Calculated properties

Within r2SCAN, A15 Nb3Sb is found to have an average DOS within approximately ±0.4 eV of the Fermi level of 0.662 states/eV per atom.

The neutral H interstitial in TaW3Si8 (C2/m, No. 12) (calculated in a cell of 36 atoms) was studied in PBE, where its average DOS within approximately ±0.4 eV of the Fermi level equals 0.191 states/eV per atom.

Within PBEsol, a neutral Ta vacancy in AlTaCSi (R3m, No. 160) (calculated in a cell of 28 atoms) is found to have an average DOS within approximately ±0.4 eV of the Fermi level of 0.291 states/eV per atom.

Within PBEsol, Th3Co3Sn2Pb (Amm2, No. 38) is found to have an average DOS within approximately ±0.4 eV of the Fermi level of 0.521 states/eV per atom and an energy relative to the composition-weighted average of ThCoSn and ThCoPb in their P-62m forms of -3.194 meV per atom.

Within LDA, Ti2ZrN3 (I4/mmm, No. 139) is found to have an average DOS within approximately ±0.4 eV of the Fermi level of 0.394 states/eV per atom.

A neutral Zr-on-Hg antisite (site 1 of 2) in ZrScHg6 (P-6m2, No. 187) (calculated in a cell of 24 atoms) was studied in PBEsol, where its average DOS within approximately ±0.4 eV of the Fermi level equals 0.632 states/eV per atom.

A neutral Ti-on-Te antisite (next to 3 Ti) in HfTiSe2Te2 (P3m1) (24-atom cell) was studied in LDA, where its average DOS within approximately ±0.4 eV of the Fermi level equals 0.693 states/eV per atom.

Within LDA, NaTl-type LiZn (Fd-3m) is found to have an average DOS within approximately ±0.4 eV of the Fermi level of 0.312 states/eV per atom.

a PtPdGe2(100) slab (Pmn21, No. 31) (film thickness 3.7 Å) was studied in PBE, where its average DOS within approximately ±0.4 eV of the Fermi level equals 0.399 states/eV per atom.

Within r2SCAN, a neutral Al vacancy in TiNbRu4Al2 (R-3m) (32-atom cell) (remark: doubtful) is found to have an average DOS within approximately ±0.4 eV of the Fermi level of 0.632 states/eV per atom.

Within SCAN, a Sn-for-Bi substitution in CdGeBi2 (P-4m2, No. 115) (6.25% Sn doping) is found to have an average DOS within approximately ±0.4 eV of the Fermi level of 0.417 states/eV per atom.

Within LDA, Co2NiCu2Al5 (P4mm, No. 99) is found to have an average DOS within approximately ±0.4 eV of the Fermi level of 0.388 states/eV per atom, a spin polarisation of the electronic states near the Fermi level of 2.28 % and a max. atomic spin moment m_s of 0.405 μB.

Within r2SCAN, Ge3Si7C2 (Cm, No. 8) is found to have an average DOS within approximately ±0.4 eV of the Fermi level of 0.054 states/eV per atom.

A neutral Hf-on-Ga antisite in HfAgGa2 (P4/mmm, No. 123) (calculated in a cell of 32 atoms) was studied in PBE, where its average DOS within approximately ±0.4 eV of the Fermi level equals 0.434 states/eV per atom.

Within LDA, a Te-for-Sb substitution (site 2 of 2) in Ga3AlAs2Sb2 (P3m1, No. 156) (1-in-8 replacement) (remark: doubtful) is found to have an average DOS within approximately ±0.4 eV of the Fermi level of 0.128 states/eV per atom.

Within LDA, an Al-for-Pt substitution in FePtPdNi (Pmmm, No. 47) (25% Al doping) is found to have an average DOS within approximately ±0.4 eV of the Fermi level of 1.035 states/eV per atom, a spin polarisation of the electronic states near the Fermi level of -58.73 %, a total spin moment m_s of the cell of 15.91 μB and a max. atomic spin moment m_s of 2.879 μB.

Within PBE, ZnMn2Se4 (I41/amd, No. 141) is found to have an average DOS within approximately ±0.4 eV of the Fermi level of 0.444 states/eV per atom, a spin polarisation of the electronic states near the Fermi level of 60.60 % and a max. atomic spin moment m_s of 3.769 μB.

Within LDA, Nb substituting for Mo (site 2 of 2) in TiMo3S8 (P-6m2) (8.33% Nb) is found to have an average DOS within approximately ±0.4 eV of the Fermi level of 0.223 states/eV per atom.

Within PBEsol, AgAl (P3m1, No. 156) is found to have an average DOS within approximately ±0.4 eV of the Fermi level of 0.321 states/eV per atom.

A sheet of YCI was studied in rSCAN, where its average DOS within approximately ±0.4 eV of the Fermi level equals 0.236 states/eV per atom.

Ge substituting for N in In4NPAs2 (P1) (1 in 4) was studied in PBE (remark: doubtful: the average over energy may be far from the value at the Fermi level itself, and can even change the other way), where its average DOS within approximately ±0.4 eV of the Fermi level equals 0.162 states/eV per atom.

Within LDA, a neutral Zr vacancy in SrZrAs2 (R-3m, No. 166) (calculated in a cell of 28 atoms) is found to have an average DOS within approximately ±0.4 eV of the Fermi level of 0.413 states/eV per atom.

Within PBE, a C-for-N substitution (next to 3 V) in Al3V3N8 (P-6, No. 174) (12.5% C doping) (remark: doubtful: the average over energy may be far from the value at the Fermi level itself, and can even change the other way) is found to have an average DOS within approximately ±0.4 eV of the Fermi level of 0.161 states/eV per atom.

A neutral Ag vacancy in W3Ag (Pm-3m, No. 221) (calculated in a cell of 32 atoms) was studied in PBEsol, where its average DOS within approximately ±0.4 eV of the Fermi level equals 0.614 states/eV per atom.

A neutral Mo-on-vanadium antisite in VMoS2Se2 (P-6m2, No. 187) (calculated in a cell of 24 atoms) was studied in optB88-vdW, where its average DOS within approximately ±0.4 eV of the Fermi level equals 0.329 states/eV per atom, its spin polarisation of the electronic states near the Fermi level equals -8.16 %, its total spin moment m_s of the cell equals 1.215 μB and its max. atomic spin moment m_s equals 0.398 μB.

Ti4GaAlC2 (P-6m2, No. 187) was studied in PBEsol, where its average DOS within approximately ±0.4 eV of the Fermi level equals 0.390 states/eV per atom.

Pd5Pt3GeSi7 (Pm, No. 6) was studied in PBE, where its average DOS within approximately ±0.4 eV of the Fermi level equals 0.279 states/eV per atom.

A neutral Se vacancy in AgSe (F-43m) (32-atom cell) was studied in PBE, where its average DOS within approximately ±0.4 eV of the Fermi level equals 0.806 states/eV per atom.

A Mo-for-Nb substitution in LuNbSe4 (P-6m2, No. 187) (doped at 1 in 4, biaxially strained by -1% in the (0001) plane) was studied in vdW-DF-cx (remark: doubtful), where its average DOS within approximately ±0.4 eV of the Fermi level equals 0.731 states/eV per atom.

PtTe (R-3m, No. 166) was studied in optB88-vdW, where its average DOS within approximately ±0.4 eV of the Fermi level equals 0.471 states/eV per atom.

Nb substituting for Ta (site 1 of 2) in Ta3Ti2C5 (C2/m) (11.1% Nb) was studied in PBE, where its average DOS within approximately ±0.4 eV of the Fermi level equals 0.299 states/eV per atom.

Mo2SeTe3 (P21/m, No. 11) was studied in r2SCAN+D3(BJ), where its average DOS within approximately ±0.4 eV of the Fermi level equals 0.298 states/eV per atom.